Simulation summary

With transition-state theory on optB88-vdW//r²SCAN+rVV10, we obtain for the reaction BuSH → SBu* + H* (by S-H scission, opening one of the surface's Si-Si bonds; BuSH = butanethiol) on Si(100)-(2×1) with two H per dimer, one on each dimer atom (1.18 nm² supercell, gas pressure 10 Pa) (remark: r2SCAN+rVV10 missed its lab check on sticking probabilities) an Arrhenius activation energy for reaction from the adsorbed state (250 °C) of 1.31 eV, a log10 k_fwd (k_fwd in s⁻¹, adsorbed reactant) at 250 °C of -0.4, a log10(k_rev/s⁻¹) at 250 °C of -4.6 and a log10 of the probability of reaction per gas-surface collision at 250 °C of -13.1.
With RPBE//rev-vdW-DF2, we obtain for the reaction H2* → 2 H* on Al-terminated θ-CuAl2(001) a forward activation barrier from the adsorbed reactant of 0.73 eV and an apparent activation energy relative to the gas-phase reactant of 0.74 eV.
With rev-vdW-DF2//r²SCAN+rVV10, we obtain for GeH₄ on the hydroxylated (111) surface of cubic bixbyite Y₂O₃, 3.1 bridging OH nm⁻² (adsorbed without dissociation, 0.52/nm²) (remark: not checked against measurements) an adsorption energy, defined as E(adsorbate/surface) − E(surface) − E(free adsorbate) of -0.33 eV.
Calculations on the 22 O atoms (those within 4 Å of the defect) at an O vacancy holding one H (charge -1; as H on metal; the missing O was bonded to 2 In and 1 Zn; nearest metals In at 1.6 Å, In at 2.1 Å, In at 2.2 Å, Zn at 2.6 Å and Zn at 3.1 Å) in amorphous In-Ga-Zn-O (In:Ga:Zn = 3:1:1) with DFT-r2SCAN (remark: not checked against measurements; a learned potential made the glass; it may ionize in a larger cell; metals trap two of the electrons, and in HSE06 such forms are almost never as stable as charge +1; without the cell's charged background, about 0.2 eV higher per unit of positive charge) yield an average O 1s XPS binding-energy shift (initial-state approximation, referenced to the same atoms without the defect) of 0.07 eV.